Calculated properties

At the r²SCAN level, AsBF$_7$Rb in P$\bar{1}$, no. 2 shows a net magnetic moment of 0.0 μB per atom. According to r2SCAN+rVV10, BeO$_4$Rb$_2$Ti in Cc, no. 9 has a net magnetic moment of 0.0 μB per atom. According to r²SCAN, AgLi$_2$Pb in Fm$\bar{3}$m, no. 225 has a net magnetic moment of 0.0 μB per atom. According to r²SCAN, NbP$_2$Sc in P6$_3$/mmc, no. 194 has a net magnetic moment of 0.0 μB per atom. According to r²SCAN, Li$_2$S$_4$SiTl$_2$ in C222, no. 21 has a net magnetic moment of 0.0 μB per atom. According to vdW-DF-cx, SSn in Pnma, no. 62 has a net magnetic moment of 0.0 μB per atom. At the r2SCAN+rVV10 level, Br$_3$NbS in C2, no. 5 shows a net magnetic moment of 0.0 μB per atom. According to r²SCAN, H$_4$MgSr in Cmc2$_1$, no. 36 has a net magnetic moment of 0.0 μB per atom.